Computed values

compound	case	method	remark	result
SiOCH model surface of methylated a-SiO₂ (2.8 Si-CH₃/nm², 1.4 OH/nm²)	H2 adsorbed on a full inhibitor layer of (dimethylamino)dimethyl(octyl)silane (bound by SiMe2(nOct)(NMe2) + H* → SiC10H23* + C2H7N; 0.7 per nm²), in-plane cell area 1.45 nm²	ωB97M-V//r2SCAN+rVV10	r2SCAN+rVV10 missed its lab check on layers' densities and losses; one patch of a glass that a learned potential made; the slab may have a lower form	molecular E_ads, negative for exothermic adsorption -0.10 eV
bare Ru(0001)	reaction [C8H17S]* + Hf(NMe2)4 → NMe2* + [C8H17S]Hf(NMe2)3 (Hf(NMe2)4 = tetrakis(dimethylamido)hafnium) at a full inhibitor layer of 1-octanethiol (bound by OctSH → C8H17S* + ½ H2; 5.7 per nm²), 1.57 nm² cell	r2SCAN+rVV10	not checked against measurements; an inhibitor lifts off the surface, over an unknown barrier; from a constrained structure, not a true saddle	TS energy relative to separated reactants 7.58 eV; barrier height measured from the adsorbed state 8.08 eV
amorphous Al₂O₃ bearing 7.2 fluorine atoms per square nanometer	reaction F* + Hf(NEtMe)4 → NEtMe* + HfF(NEtMe)3 (Hf(NEtMe)4 = tetrakis(ethylmethylamido)hafnium), in-plane cell area 2.22 nm²	r2SCAN+rVV10	this method missed its lab check on barriers; a lower path may exist; one patch of a glass that a learned potential made; the saddle may be that of another motion; the slab has a lower form	TS energy relative to separated reactants -0.41 eV
amorphous HfO2 with 6.7 OH per nm²	reaction MoCp2H2 → MoH(C5H5)2* + H* (MoCp2H2 = bis(cyclopentadienyl)dihydridomolybdenum), 1.19 nm² cell	optB88-vdW//r2SCAN+rVV10	not checked against measurements; one patch of a glass that a learned potential made	reaction energy to the adsorbed products, relative to the separated reactants 0.13 eV